Calculated properties

Compound, Space group, Method, Magnetic moment [μB per atom]
Hg2Te2O7, "C2/c, #15", r2SCAN meta-GGA, 0.00
Mn4Al5Pb, P4/nmm, r2SCAN meta-GGA, 0.00